Calculated properties

YScTe3Se in P-1 | hybrid DFT (HSE06) | computed smallest direct band-gap energy E_g,dir 1.10 eV
Ag2ZnSnTe4 in I-4 | hybrid DFT (HSE06) | computed smallest direct band-gap energy E_g,dir 0.88 eV
AgAlGeO4 in I-4 | hybrid DFT (HSE06) | computed smallest direct band-gap energy E_g,dir 3.94 eV
NaSr2Nb5O10 in Pmc21 | hybrid DFT (HSE06) | computed smallest direct band-gap energy E_g,dir 2.28 eV
rubidium disilicate (Rb2Si2O5) in R-3 | hybrid DFT (HSE06) | computed smallest direct band-gap energy E_g,dir 5.97 eV | computed band gap with SOC 5.89 eV
LiBa2Mg2Ga5N8 in P2/m | hybrid DFT (HSE06) | computed smallest direct band-gap energy E_g,dir 2.64 eV
Ge3P5 in C2/m | hybrid DFT (HSE06) | computed smallest direct band-gap energy E_g,dir 1.66 eV | crystal density 3.06 g/cm3
TlBa2NbO6 in Fm-3m | hybrid DFT (HSE06) | computed smallest direct band-gap energy E_g,dir 4.08 eV | crystal density 7.49 g/cm3 | signed distance to the hull of all other phases (positive above) -23 meV/atom
BeAl2S4 in Fd-3m | hybrid DFT (HSE06) | computed smallest direct band-gap energy E_g,dir 3.22 eV
cubic pyrochlore scandium digermanate | hybrid DFT (HSE06) | computed smallest direct band-gap energy E_g,dir 5.74 eV | computed band gap with SOC 5.63 eV
Cs2Cd2Te3 in P41212 | hybrid DFT (HSE06) | computed smallest direct band-gap energy E_g,dir 1.50 eV
ordered Na0.5Li0.5Zn2InTe4 in Pm | hybrid DFT (HSE06) | computed smallest direct band-gap energy E_g,dir 2.04 eV | crystal density 4.97 g/cm3 | signed distance to the hull of all other phases (positive above) 25 meV/atom
LiAgBi2O4 in Iba2 | hybrid DFT (HSE06) | computed smallest direct band-gap energy E_g,dir 2.40 eV
CsZnInAs2 in C2/m | HSE06+D3 | computed smallest direct band-gap energy E_g,dir 1.02 eV | crystal density 5.75 g/cm3 | signed distance to the hull of all other phases (positive above) -28 meV/atom
Al4SnSb2Te in I-4 | hybrid DFT (HSE06) | computed smallest direct band-gap energy E_g,dir 1.49 eV
ordered In0.5Al0.5Sb in P-4m2 | r²SCAN+rVV10 | computed smallest direct band-gap energy E_g,dir 1.02 eV